DFT results

Task: estimate the transition-state theory on optB88-vdW//r2SCAN+rVV10 (no better than guessing on published processes) result for the initial uptake of RuO4 after the inhibitor butylamine (100 Pa; a layer with a one-molecule gap in each cell wherever it stays) on bare Ru(0001) versus methylated amorphous SiO2 (a model of SiOCH), with 2.8 Si-CH3 and 1.4 OH per nm² (precursor at 10 Pa) (remark: r2SCAN+rVV10 missed its lab check on sticking probabilities; first steps on ideal surfaces, not a film's selectivity; one patch of a glass that a learned potential made; the slab may have a lower form; this approach missed its lab check on selectivity; uptake on Ru(0001) may be too high; uptake on SiOCH may be too low).
Answer: log10(R_Ru(0001)/R_SiOCH) for uptake at 150 °C 12.0, log10(R_Ru(0001)/R_SiOCH) for uptake at 250 °C 10.5 and log10(R_Ru(0001)/R_SiOCH) for uptake at 350 °C 9.5